CdAs2O6 [P-31m]
functional: PBEsol
lattice constant a: 4.880 Å
lattice constant c: 4.889 Å
density: 5.899 g/cm³
mean distance to the nearest neighbour: 1.902 Å
observed: a = 4.83, c = 4.87 Å (PbSb2O6 type)